Task: estimate the B1WC result for PbCdSe2 (space group No. 160) (lattice fixed to that of PbHgSe2).
Answer: calculated band gap 1.78 eV

Q: What does PET-OMat-S (machine-learned potential) give for Mg4Nb2PdAu5 (space group No. 139)?
A: The bulk modulus is 107 GPa.

Q: What does LDA give for TiBC (space group P63/mmc) (on the lattice of ScBC)?
A: The density of states within about 0.2 eV of the Fermi level is 0.556 states/eV per atom.

Q: What does PBE0+SOC give for CsBaF3 (space group R3c) (on the lattice of FrBaF3)?
A: The calculated band gap is 8.20 eV.

Q: What does PBEsol give for GePtO4 (space group No. 109) (remark: without LO-TO splitting)?
A: The highest zone-center phonon is 818 cm-1.

Task: estimate the TASK result for BaCa3Ge8 (space group R32) (on the lattice of BaCa3Si8).
Answer: calculated smallest direct gap 0.403 eV

Q: What does PBEsol give for ZnCd3S4 (space group No. 186)?
A: The volume is 23.2 Å³/atom.

Task: estimate the r2SCAN result for In3Al2P2Sb3 (space group No. 160) (-1.5% [1-100] uniaxial strain).
Answer: volume 28.7 Å³/atom

Q: What does r2SCAN+rVV10 give for MoVSe2Te2 (space group No. 156)?
A: The volume is 23.1 Å³/atom.

Q: What does PBEsol give for MgCdZn2Se4 (space group No. 111)?
A: The lowest optical phonon at the zone centre (negative if imaginary) is 51.68 cm⁻¹.

Q: What does optB88-vdW give for B3 aluminium arsenide (+1.5% [110] uniaxial strain)?
A: The energy relative to the unstrained cell is 1.669 meV/atom and the uniaxial stress, positive in tension is 1.536 GPa.

Task: estimate the PBEsol result for Cs2MgGeCl6 (space group No. 225).
Answer: elastic constant C44 15.57 GPa, Poisson's ratio (Hill average) 0.269, longitudinal speed of sound in a polycrystal 4.046 km/s, transverse speed of sound in a polycrystal 2.275 km/s and elastic Debye temperature 250.8 K

Q: What does DSH+SOC give for La3LuO6 (space group No. 156) (+3.6% [0001] uniaxial strain)?
A: The calculated smallest direct gap is 6.662 eV.

Q: What does r2SCAN give for Sn2PtS3Se3 (space group No. 8) (2 GPa)?
A: The calculated band gap is 0.87 eV.

Q: What does HSE06 give for Ti (space group P6/mmm) (+1.5% uniaxial strain along [0001], other dimensions held)?
A: The density of states within about 0.2 eV of the Fermi level is 0.465 states/eV per atom, the mean Fermi velocity is 2.270 10⁵ m/s, the energy relative to the unstrained cell is 3.833 meV/atom and the uniaxial stress, positive in tension is 4.403 GPa.

Task: estimate the HISS result for Nb7Ge (space group No. 200).
Answer: density of states within about 0.2 eV of the Fermi level 0.576 states/eV per atom